DFT results

HSE06 at r2SCAN's lattice run on C-type Sc2O3, substitutional N impurity at the O site neighboring a vacancy on the Sc sublattice, C1-symmetric defect with net charge +2 finished: mean distance from N to 2 O neighbours (for the defect's N) = 1.247 Å
ωB97M-V//ωB97X-D3(BJ) run on the gas-phase dissociation AlMe3(NCMe)⁻ → AlMe3⁻ + MeCN, NCMe: acetonitrile (remark: not checked against measurements) finished: dissociation energy at 0 K = 1.33 eV